Computed values

crystal  symmetry  case  theory  formation energy [eV/atom]
LaYSi₂O₇  C2/c  ordered C2 structure with 33% unlike-atom pairs  SevenNet-l3i5 (machine-learned potential)  -3.19
Ag₄Cu₃Al  I4/mmm  -  GGA-PBEsol  0.01